DFT results

We ran r2SCAN on polar Pca2₁ ZrO2 containing Tm on 6.25% of cation sites together with compensating O-site vacancies on 1.56% of O sites (stress-free, single Zr30Tm2O63 special quasirandom structure, lowest-barrier path found without constraints for polarization reversal in 32 formula units) (remark: not checked against measurements) and found that its switching barrier is 27.3 meV per formula unit.
When Mg and Zr co-doped wurtzite GaN (8.33% and 8.33% of cation sites, respectively) (Ga40Mg4Zr4N48 SQS (one configuration), (0001) film strained biaxially by 0%, homogeneous +P to -P or reverse switching through the layered hexagonal structure) is calculated with HSE06 on r2SCAN+rVV10 geometries (remark: not checked against measurements), the switching barrier is 435.3 meV per formula unit.